the gas-phase dissociation GeH3(NMe2) → GeH2(NMe2) + H
functional: B2GP-PLYP-D3(BJ)//ωB97X-D3(BJ)
remark: not checked against measurements
bond strength (BDE, 0 K): 3.28 eV

HPO$_4$(2−) (solvent: water), singlet, protonated at phosphoryl O; ligand, in any protonation state: phosphate
functional: ωB97M-V/SMD//B3LYP-D4 with no outer waters
highest occupied molecular orbital (HOMO) energy: -8.876 eV
lowest virtual orbital energy ε$_L$ (possibly a diffuse state): 1.120 eV
continuum solvation energy: -1017.7 kJ/mol
μ (center-of-mass origin): 5.08 D

amorphous Al2O3 with 7.2 OH per nm², reaction SiMe2(C2H4CF3)(NMe2) → SiMe2(C2H4CF3)* + NMe2* (SiMe2(C2H4CF3)(NMe2) = (dimethylamino)dimethyl(3,3,3-trifluoropropyl)silane), 1.11 nm² cell, gas at 10 Pa
functional: transition-state theory on optB88-vdW//r2SCAN+rVV10
remark: r2SCAN+rVV10 missed its lab check on sticking probabilities; crowded by its periodic images; one patch of a glass that a learned potential made; other bonds change too; the product can fall back, so it assumes a further step that takes 1 s; the slab has a lower form; with estimated vibrations
log10 of the site-normalized net reaction rate in s⁻¹ at 150 °C, with competing channels neglected: -18.5
log10 of the site-normalized net reaction rate in s⁻¹ at 250 °C, with competing channels neglected: -18.2
log10 of the site-normalized net reaction rate in s⁻¹ at 350 °C, with competing channels neglected: -18.3
log10 of the site-normalized net reaction rate in s⁻¹ at 450 °C, with competing channels neglected: -18.3

sulfur substituted for silicon at the (110) twin boundary in MnP-structured NiSi, site of lowest segregation energy, one solute atom per 0.68 nm²
functional: r2SCAN
nearest Ni neighbor distance of the S solute: 2.22 angstrom
nearest Si neighbor distance of the S solute: 2.66 angstrom
Bader charge of solute S: -0.69 e
Voronoi volume V$_V$ of solute S: 12.8 Å^3

gas-phase reaction AsH2(vinyl) → AsH + C2H4
functional: ωB97M(2)//PBE0-D3(BJ)
remark: not checked against measurements; the products need a change of spin
ΔH‡ (298 K), one step: 187.2 kJ/mol

the reaction CH3C(O)NCH* → CH3C(O)NC* + H* on Ru(10-15)
functional: optB88-vdW//rev-vdW-DF2
remark: not checked against measurements
Δ$_r$E for separately adsorbed species: -0.38 eV

the gas-phase reaction MgCp(CF3) → MgCp + CF3
functional: PBE0-D3(BJ)
reactant Mg-C distance to the leaving group: 2.139 angstrom
cumulative Wiberg-Mayer bond order of the leaving ligand to the remaining fragment: 0.48
relaxed stretching force constant of the bond being broken: 150 N/m
net charge on the dissociating ligand in the undissociated reactant from Bader analysis: -0.82 e
electronic bond dissociation energy without fragment relaxation: 314 kJ/mol

bare W(110), reaction WCl5 → WCl4* + Cl* at a full inhibitor layer of aniline (bound by aniline → C6H6N* + ½ H2; 2.0 per nm²), less one molecule per cell,, 1.48 nm² cell, gas at 10 Pa
functional: transition-state theory on optB88-vdW//r2SCAN+rVV10
remark: not checked against measurements; with estimated vibrations
base-10 logarithm of the unimolecular rate constant from the adsorbed state in s⁻¹ at 400 °C: 11.2

reduced-density amorphous InGaZnO$_4$ (ρ = 5.53 g cm⁻³), O atom (bonded to 1 Ga and 2 Zn at 1.80 to 1.94 Å), undefected host, quenched structure no. 6
functional: r2SCAN with semicore states
remark: such values missed their lab check; a learned potential made the glass
¹⁷O NMR quadrupolar coupling parameter C_Q: 5.38 MHz

the reaction H2* → 2 H* on Si-terminated tetragonal MoSi2(112) precovered with 9.7 H per nm², 1.24 nm² cell
functional: rev-vdW-DF2
remark: this method missed its lab check on clean surfaces' barriers; the surface itself rearranges; the barrier may be too high, as the path starts above the reactants' lowest state; the layer rearranges into a higher form than its reference, and a lower one may exist; DFT didn't follow the whole path
E$_a$ of the reverse step, with the products adsorbed apart as the reference: 1.25 eV

β-Si3N4(0001) with 6.0 NH2 and 6.0 NH per nm², Cl atom (bonded to Al; accepting an H bond from N; one of 2 alike) of intact adsorbed AlMeCl2, coverage 0.67 per nm²
functional: r2SCAN ΔSCF on r2SCAN+rVV10 geometries
remark: not checked against measurements
core-level Cl 2p3/2 binding-energy shift (relative to Cl bonded to Al in gaseous AlMeCl2): -2.98 eV
initial-state part of the Cl 2p3/2 shift (relative to Cl bonded to Al in gaseous AlMeCl2): -1.94 eV
final-state (screening) part of the Cl 2p3/2 shift (relative to Cl bonded to Al in gaseous AlMeCl2): -1.04 eV

gas-phase reaction WH2Cp2 → WCp2 + H2
functional: a collision-limit estimate on ωB97M-V//PBE0-D3(BJ) with Lindemann falloff
remark: not checked against measurements; the products need a change of spin
upper-limit log10 k (k in s⁻¹) at 300 °C with 100 Pa of N$_2$ as bath gas: 3.2